First-principles data

amorphous InGaZnO4 with an O vacancy, quenched at a rate of 270 K/ps, site average
functional: DD-PBE0 + transition-state theory with r2SCAN prefactors
remark: a learned potential made the glass; not checked against measurements; in r2SCAN it would probably ionise first at most sites; a larger cell would probably lower r2SCAN's barrier at most sites
log10 of the vacancy hop rate (s⁻¹), lowest-barrier hop, charge state 0, 100 °C: -8.1
log10 of the vacancy hop rate (s⁻¹), lowest-barrier hop, charge state 0, 250 °C: -1.7
log10 of the vacancy hop rate (s⁻¹), lowest-barrier hop, charge state 0, 400 °C: 1.8